{"compound": "orthorhombic TaWO4", "space_group": "Pmn21, No. 31", "method": "PBEsol", "ΔEf [eV atom⁻¹]": -2.30}